gaseous Se(OMe)2⁺, doublet, cation of: dimethoxoselenium by ωB97X-D3(BJ) → shortest center-to-ligand Se-O distance 1.690 angstrom, maximum centre-to-ligand Se–O distance 1.711 angstrom, θ(O–Se–O) 100 deg
gaseous SeO(OH)2⁻, doublet, in loosely held pieces, anion of: dihydroxooxoselenium by ωB97X-D3(BJ) → closest Se-O distance 1.666 angstrom
gaseous SeO(OH)2, name: dihydroxooxoselenium by ωB97X-D3(BJ) → shortest center-to-ligand Se-O distance 1.605 angstrom, maximum centre-to-ligand Se–O distance 1.763 angstrom, smallest oxygen–selenium–oxygen angle 99 deg, widest O–Se–O angle 103 deg